First-principles data

With harmonic transition-state theory on optB88-vdW//rev-vdW-DF2, we obtain for *SiH2OCH3 → *CH3O + *SiH2 on the Si-terminated (10-12) facet of NbSi2 (remark: the same calculation in rev-vdW-DF2 missed its lab check on barriers; the surface itself rearranges) a log10(k_f/s⁻¹) at 200 °C of 10.9, a log10(k_f/s⁻¹) at 300 °C of 11.3 and a log10(k_f/s⁻¹) at 400 °C of 11.6. Calculations on the reaction IrCl3* + AlH2* → AlH2Cl* + IrCl2* on Ir(111) with harmonic transition-state theory on RPBE//rev-vdW-DF2 (remark: a bond is so stretched that an adsorbate may be little more than its pieces; no saddle, as the path falls straight to the products) yield a log10 of the forward rate constant in site⁻¹ s⁻¹ at 200 °C and unit coverages of 8.8, a log10 of the forward rate constant in site⁻¹ s⁻¹ at 300 °C and unit coverages of 9.5, a log10 of the forward rate constant in site⁻¹ s⁻¹ at 400 °C and unit coverages of 10.1 and a common logarithm of the rate constant of the back reaction in s⁻¹ per site, at 300 °C and unit coverages of -5.8. With harmonic transition-state theory on optB88-vdW//rev-vdW-DF2, we obtain for the surface reaction RuCl2(CO)3(ads) + Zn(ads) → RuCl(CO)3(ads) + ZnCl(ads) on Ru(0001) (remark: the same calculation in rev-vdW-DF2 missed its lab check on barriers; only an estimate, as no saddle converged) a log10 of the forward rate constant in site⁻¹ s⁻¹ at 200 °C and unit coverages of 8.3, a log10 of the forward rate constant in site⁻¹ s⁻¹ at 300 °C and unit coverages of 9.0, a log10 of the forward rate constant in site⁻¹ s⁻¹ at 400 °C and unit coverages of 9.6 and a common logarithm of the rate constant of the back reaction in s⁻¹ per site, at 300 °C and unit coverages of 7.4. With harmonic transition-state theory on RPBE//rev-vdW-DF2, we obtain for the reaction CHNH2* → NH2* + CH* on Ni-terminated δ-Ni2Si(100) (axes b < a < c) a log10(k_f/s⁻¹) at 200 °C of -0.4, a log10(k_f/s⁻¹) at 300 °C of 2.0, a log10(k_f/s⁻¹) at 400 °C of 3.7 and a common logarithm of the rate constant of the back reaction in s⁻¹ per site, at 300 °C and unit coverages of -0.1. With harmonic transition-state theory on r2SCAN+rVV10//rev-vdW-DF2, we obtain for SiFI2* -> SiI2* + F* on RhSi(011) with the MnP structure, Si-terminated, in the b < a < c setting (remark: the same calculation in rev-vdW-DF2 missed its lab check on barriers; a lower path, on which other bonds change too, may exist) a log10(k_f/s⁻¹) at 200 °C of 6.2, a log10(k_f/s⁻¹) at 300 °C of 7.3, a log10(k_f/s⁻¹) at 400 °C of 8.1 and a common logarithm of the rate constant of the back reaction in s⁻¹ per site, at 300 °C and unit coverages of 2.7. Calculations on the reaction CH2CHCCH* → CH2CHCC* + H* on Al/Rh-terminated RhAl(110) with harmonic transition-state theory on r2SCAN+rVV10//rev-vdW-DF2 (remark: the same calculation in rev-vdW-DF2 missed its lab check on barriers) yield a log10(k_f/s⁻¹) at 200 °C of 1.8, a log10(k_f/s⁻¹) at 300 °C of 4.1, a log10(k_f/s⁻¹) at 400 °C of 5.7, a common logarithm of the rate constant of the back reaction in s⁻¹ per site, at 300 °C and unit coverages of 5.3 and a log10 γ at 300 °C, γ = reaction probability per gas-surface collision of 0.0. With harmonic transition-state theory on optB88-vdW//rev-vdW-DF2, we obtain for the reaction SiH4* + Br* → SiH3* + HBr* on Si-terminated C54-TiSi2(111) (remark: the same calculation in rev-vdW-DF2 missed its lab check on barriers; a pose with a barely broken bond is lower) a log10 of the forward rate constant in site⁻¹ s⁻¹ at 200 °C and unit coverages of 0.0, a log10 of the forward rate constant in site⁻¹ s⁻¹ at 300 °C and unit coverages of 1.8 and a log10 of the forward rate constant in site⁻¹ s⁻¹ at 400 °C and unit coverages of 3.1. Calculations on the reaction Mo(N(CH3)2)2* + H* → Mo(N(CH3)2)* + HN(CH3)2* on Mo/N-terminated β-Mo2N(001) with harmonic transition-state theory on rev-vdW-DF2 (remark: this method missed its lab check on barriers; the saddle is only one stage's, and another may be higher; DFT didn't follow the whole path) yield a log10 of the forward rate constant in site⁻¹ s⁻¹ at 200 °C and unit coverages of -5.2, a log10 of the forward rate constant in site⁻¹ s⁻¹ at 300 °C and unit coverages of -2.0, a log10 of the forward rate constant in site⁻¹ s⁻¹ at 400 °C and unit coverages of 0.3 and a common logarithm of the rate constant of the back reaction in s⁻¹ per site, at 300 °C and unit coverages of 7.9. Calculations on the surface reaction C2H5_ads → CH3_ads + CH2_ads over Mo(111) with harmonic transition-state theory on r2SCAN+rVV10//rev-vdW-DF2 (remark: the same calculation in rev-vdW-DF2 missed its lab check on barriers) yield a log10(k_f/s⁻¹) at 200 °C of 1.3, a log10(k_f/s⁻¹) at 300 °C of 3.4, a log10(k_f/s⁻¹) at 400 °C of 4.8 and a common logarithm of the rate constant of the back reaction in s⁻¹ per site, at 300 °C and unit coverages of 1.1. Calculations on CH3NCH(ads) → CH2NCH(ads) + H(ads) on NiSi(010) (Ni/Si termination, b < a < c) with harmonic transition-state theory on rev-vdW-DF2 (remark: this method missed its lab check on barriers) yield a log10(k_f/s⁻¹) at 200 °C of 5.6, a log10(k_f/s⁻¹) at 300 °C of 6.8, a log10(k_f/s⁻¹) at 400 °C of 7.6 and a common logarithm of the rate constant of the back reaction in s⁻¹ per site, at 300 °C and unit coverages of 7.3. Calculations on Ti(NH2)Br3(ads) → Ti(NH)Br3(ads) + H(ads) on TiN(100) with mixed N/Ti termination with harmonic transition-state theory on optB88-vdW//rev-vdW-DF2 (remark: the same calculation in rev-vdW-DF2 missed its lab check on barriers) yield a log10(k_f/s⁻¹) at 200 °C of -0.5, a log10(k_f/s⁻¹) at 300 °C of 1.9, a log10(k_f/s⁻¹) at 400 °C of 3.5 and a common logarithm of the rate constant of the back reaction in s⁻¹ per site, at 300 °C and unit coverages of 6.4. With harmonic transition-state theory on optB88-vdW//rev-vdW-DF2, we obtain for CH3CH2CH2(ads) → CH3CH2CH(ads) + H(ads) on Al3Sc(111) with mixed Al/Sc termination (remark: the same calculation in rev-vdW-DF2 missed its lab check on barriers) a log10(k_f/s⁻¹) at 200 °C of 4.3, a log10(k_f/s⁻¹) at 300 °C of 5.8, a log10(k_f/s⁻¹) at 400 °C of 6.9 and a common logarithm of the rate constant of the back reaction in s⁻¹ per site, at 300 °C and unit coverages of 1.7. Calculations on the reaction Si2H6* → 2 SiH3* on Si-terminated CoSi2(111) with harmonic transition-state theory on rev-vdW-DF2 (remark: this method missed its lab check on barriers; an adsorbed state has a lower form, perhaps behind a barrier) yield a log10(k_f/s⁻¹) at 200 °C of 3.7, a log10(k_f/s⁻¹) at 300 °C of 5.0 and a log10(k_f/s⁻¹) at 400 °C of 6.0. With harmonic transition-state theory on rev-vdW-DF2, we obtain for the reaction RhCp(CO)2* + H* → Rh(CO)2* + CpH* on Rh(211) (remark: this method missed its lab check on barriers; a bond is so stretched that an adsorbate may be little more than its pieces; the saddle is only one stage's, and another may be higher; DFT didn't follow the whole path) a log10 of the forward rate constant in site⁻¹ s⁻¹ at 200 °C and unit coverages of 3.6, a log10 of the forward rate constant in site⁻¹ s⁻¹ at 300 °C and unit coverages of 5.2 and a log10 of the forward rate constant in site⁻¹ s⁻¹ at 400 °C and unit coverages of 6.3. With harmonic transition-state theory on RPBE//rev-vdW-DF2, we obtain for the reaction C2H2* → 2 CH* on Si-terminated tetragonal MoSi2(112) (remark: the surface itself rearranges) a log10(k_f/s⁻¹) at 200 °C of 1.8, a log10(k_f/s⁻¹) at 300 °C of 3.8, a log10(k_f/s⁻¹) at 400 °C of 5.2, a common logarithm of the rate constant of the back reaction in s⁻¹ per site, at 300 °C and unit coverages of -1.4 and a log10 γ at 300 °C, γ = reaction probability per gas-surface collision of -0.2. Calculations on *CH3CH → *CH3 + *CH on the Al-terminated (110) facet of Al3Ta with harmonic transition-state theory on RPBE//rev-vdW-DF2 yield a log10(k_f/s⁻¹) at 200 °C of -3.1, a log10(k_f/s⁻¹) at 300 °C of -0.2, a log10(k_f/s⁻¹) at 400 °C of 1.8 and a common logarithm of the rate constant of the back reaction in s⁻¹ per site, at 300 °C and unit coverages of 0.5. With harmonic transition-state theory on rev-vdW-DF2, we obtain for the reaction CH3CC* + O* → CH2CC* + OH* on Ni(111) (remark: this method missed its lab check on barriers) a log10 of the forward rate constant in site⁻¹ s⁻¹ at 200 °C and unit coverages of 0.8, a log10 of the forward rate constant in site⁻¹ s⁻¹ at 300 °C and unit coverages of 2.9, a log10 of the forward rate constant in site⁻¹ s⁻¹ at 400 °C and unit coverages of 4.3 and a common logarithm of the rate constant of the back reaction in s⁻¹ per site, at 300 °C and unit coverages of 6.2. With harmonic transition-state theory on optB88-vdW//rev-vdW-DF2, we obtain for the reaction AlH3F* + RuF4* → RuHF4* + AlH2F* on the Al-terminated RuAl(100) surface (remark: the same calculation in rev-vdW-DF2 missed its lab check on barriers; the barrier may be too low, as DFT didn't follow the whole path) a log10 of the forward rate constant in site⁻¹ s⁻¹ at 200 °C and unit coverages of -3.7, a log10 of the forward rate constant in site⁻¹ s⁻¹ at 300 °C and unit coverages of -0.7, a log10 of the forward rate constant in site⁻¹ s⁻¹ at 400 °C and unit coverages of 1.5 and a common logarithm of the rate constant of the back reaction in s⁻¹ per site, at 300 °C and unit coverages of 6.0. With harmonic transition-state theory on rev-vdW-DF2, we obtain for HfI2* dissociation to HfI* + I* over Si-terminated HfSi(210) (lattice constants b < c < a) (remark: this method missed its lab check on barriers) a log10(k_f/s⁻¹) at 200 °C of 2.4, a log10(k_f/s⁻¹) at 300 °C of 4.3, a log10(k_f/s⁻¹) at 400 °C of 5.5 and a common logarithm of the rate constant of the back reaction in s⁻¹ per site, at 300 °C and unit coverages of 13.0. With harmonic transition-state theory on RPBE//rev-vdW-DF2, we obtain for the reaction TiBr4* + SiCl3* → TiBr3* + SiBrCl3* on Si-terminated TiSi(210) (axes b < c < a) (remark: close to its periodic image, so may depend on the cell's size; a lower path, on which other bonds change too, may exist; the barrier may be too low, as DFT didn't follow the whole path) a log10 of the forward rate constant in site⁻¹ s⁻¹ at 200 °C and unit coverages of -10.1, a log10 of the forward rate constant in site⁻¹ s⁻¹ at 300 °C and unit coverages of -6.3, a log10 of the forward rate constant in site⁻¹ s⁻¹ at 400 °C and unit coverages of -3.6 and a common logarithm of the rate constant of the back reaction in s⁻¹ per site, at 300 °C and unit coverages of -0.4.